DFT (r2SCAN) gives the cesium iron telluride CsFe2Te2 in Cmmm a shear modulus G of 18 GPa and a tensile modulus of 45 GPa. DFT (r2SCAN) predicts that the scandium magnesium boride ScMg3B8 in P6/mmm has a shear modulus G of 149 GPa and a tensile modulus of 344 GPa. DFT (r2SCAN) predicts that LaB3O6 in C2/c has a shear modulus G of 56.2 GPa and a tensile modulus of 147 GPa. r2SCAN+U gives the titanium vanadium oxide Ti5V2O13 in P-1 a shear modulus G of 105 GPa and a tensile modulus of 270 GPa. DFT (r2SCAN) predicts that the barium osmium silicide BaOs2Si2 in Pnma has a shear modulus G of 39 GPa and a tensile modulus of 107 GPa. r2SCAN+U predicts that the copper palladium oxide CuPdO2 in Pmmm has a shear modulus G of 25 GPa and a tensile modulus of 72 GPa. r2SCAN+U predicts that the niobium vanadium oxide Nb6V3O11 in C2/m has a shear modulus G of 109 GPa and a tensile modulus of 271 GPa. DFT (r2SCAN) predicts that the lithium tin sulfide Li2SnS2 in P-3m1 has a shear modulus G of 29 GPa and a tensile modulus of 73 GPa. DFT (r2SCAN) gives Rh2Ir in Cmcm a shear modulus G of 161 GPa and a tensile modulus of 412 GPa. DFT (r2SCAN) predicts that Ga4Si3O12 in I-42d has a shear modulus G of 93 GPa and a tensile modulus of 241 GPa. r2SCAN+D4 gives SbTeI in C2/m a shear modulus G of 9 GPa and a tensile modulus of 23 GPa. DFT (r2SCAN) predicts that CaNbO2N in Pmc21 has a shear modulus G of 91 GPa and a tensile modulus of 227 GPa. DFT (r2SCAN) gives the tin sulfide Sn3S4 in Pm-3m a shear modulus G of 26 GPa and a tensile modulus of 69 GPa. r2SCAN+D4 predicts that GeSiSb in R-3m has a shear modulus G of 26.9 GPa and a tensile modulus of 64 GPa. r2SCAN+U predicts that the magnesium vanadium oxide Mg3VO4 in Cmmm has a shear modulus G of 127 GPa and a tensile modulus of 306 GPa. DFT (r2SCAN) predicts that BaCaZn2O4 in Cm has a shear modulus G of 44.6 GPa and a tensile modulus of 117 GPa. DFT (r2SCAN) predicts that the tantalum niobium carbide Ta3NbC4 in Cmmm has a shear modulus G of 228 GPa and a tensile modulus of 558 GPa. DFT (r2SCAN) gives Hf2CoCuSn2 in I-42d a shear modulus G of 81 GPa and a tensile modulus of 201 GPa. DFT (r2SCAN) gives SrRhGa4Si2 in P4/mmm a shear modulus G of 29 GPa and a tensile modulus of 79 GPa. r2SCAN+rVV10 gives CoAsS (cobalt arsenide sulfide) in Pmn21 a shear modulus G of 113 GPa and a tensile modulus of 269 GPa. r2SCAN+rVV10 gives the beryllium tin telluride Be7SnTe8 in P3m1 a shear modulus G of 37 GPa and a tensile modulus of 92 GPa. r2SCAN+rVV10 gives 2H-NbTe2 in P63/mmc a shear modulus G of 22 GPa and a tensile modulus of 53 GPa. r2SCAN+rVV10 gives GaSeCl in P3m1 a shear modulus G of 15 GPa and a tensile modulus of 38 GPa. DFT-PBEsol gives CaPo (calcium polonide) in Fm-3m a shear modulus G of 22 GPa and a tensile modulus of 54 GPa. DFT (r2SCAN) predicts that La4PtCTe2 in R-3m has a shear modulus G of 31 GPa and a tensile modulus of 80 GPa. DFT (r2SCAN) gives NiS in P213 a shear modulus G of 36 GPa and a tensile modulus of 96 GPa. r2SCAN+rVV10 gives LiInSe2 (lithium selenoindate) in I41/amd a shear modulus G of 32.3 GPa and a tensile modulus of 78.7 GPa. r2SCAN+U predicts that AgPb2Cu2V3O12 in I41/a has a shear modulus G of 24 GPa and a tensile modulus of 67 GPa. r2SCAN+U predicts that Ba4SrFeSb2O12 in I4/mmm has a shear modulus G of 73 GPa and a tensile modulus of 183 GPa. DFT (r2SCAN) predicts that Chevrel-phase HgMo6S8 has a shear modulus G of 26 GPa and a tensile modulus of 69 GPa. r2SCAN+rVV10 predicts that stannite-type Cu2ZnGeTe4 has a shear modulus G of 26 GPa and a tensile modulus of 68 GPa. DFT (r2SCAN) gives Zn3InPTe3 in R3m a shear modulus G of 27 GPa and a tensile modulus of 69 GPa.